Computed values

Crystal; Symmetry; Theory; Shear modulus [GPa]; Young's modulus [GPa]
K6Ti2O7; P21/c; r²SCAN; 18; 47
Ga4GeBi2Te; I-42m; r2SCAN+rVV10; 28; 72
Zn4Ge2O7(O3); Imm2; r²SCAN; 27; 74
RaSi2O5; C2/c; r²SCAN; 34; 84